DFT results

rhombohedral BaNbF7 (space group R3) was studied in r2SCAN, where its mean atomic volume equals 13.8 Å³/atom. Within r2SCAN+rVV10, Th2SnS5 (space group Pbam) is found to have a ρ of 6.70 g/cc, a decomposition energy (negative if stable) of 150 meV per atom, a cohesive energy of the solid of 5.67 eV atom⁻¹ and a density of states at the Fermi energy of 0.24 per eV per atom. Within r2SCAN+rVV10, Cu3PSeS3 (space group Pmn21) is found to have a ρ of 4.67 g/cc, a decomposition energy (negative if stable) of 13 meV per atom and a cohesive energy of the solid of 3.80 eV atom⁻¹. Within r2SCAN, hexagonal LaAgPb (space group P6_3mc) is found to have a mean atomic volume of 27.6 Å³/atom. Within PBE, V2Co3IrGa2 (space group P-4m2) is found to have a formation enthalpy of -0.33 eV atom⁻¹. K2Te3 (space group Cmc21) was studied in r2SCAN+rVV10, where its bulk modulus equals 17 GPa. Within r2SCAN+rVV10, orthorhombic Y2FeC4 (space group Ibam) is found to have a ρ of 5.23 g/cc, a decomposition energy (negative if stable) of 1 meV per atom, a cohesive energy of the solid of 6.72 eV atom⁻¹ and a density of states at the Fermi energy of 0.07 per eV per atom. Within r2SCAN+rVV10, tetragonal Mn2As (dimanganese arsenide) (space group P4/nmm) is found to have a net spin moment of 0.33 μB/atom. Within r2SCAN, orthorhombic Ba2B6O11 (space group Pnn2) is found to have a formation enthalpy of -2.74 eV atom⁻¹. Within PBE, orthorhombic Sn2Se3 (tin sesquiselenide) (space group Pnma) is found to have a mean atomic volume of 28.8 Å³/atom. Within r2SCAN+rVV10, TlCoS2 (space group R-3m) is found to have a formation enthalpy of -0.43 eV atom⁻¹. Within HSE06, half-Heusler NbCoSn is found to have a computed band gap of 1.44 eV.